ordered Sn0.25Si0.75C [P-43m, no. 215], [111] axis strained by -3.6%, remaining dimensions unchanged by PBE+D3 -> E_strained − E_unstrained 22.44 meV per atom, longitudinal stress in uniaxial tension (+) or compression (−) -17.48 GPa